{"formula": "CoCu2Al4 intermetallic", "sg": "Cm", "case": "(010) face, 5.5 Å slab", "xc": "HSE06", "net magnetic moment μ [μB per atom]": 0.21}
{"formula": "NbFe2In intermetallic", "sg": "Fm-3m", "case": "(110) face, 6.4 Å slab", "xc": "r2SCAN", "work function [eV]": 4.64}
{"formula": "ZrCoSi", "sg": "P4/nmm", "case": "(100) surface, 16.7 Å film", "xc": "r2SCAN", "work function [eV]": 3.90}
{"formula": "MgMnAu2 intermetallic", "sg": "Fm-3m", "case": "(110) face, 4.5 Å slab", "xc": "HSE06", "work function [eV]": 3.96}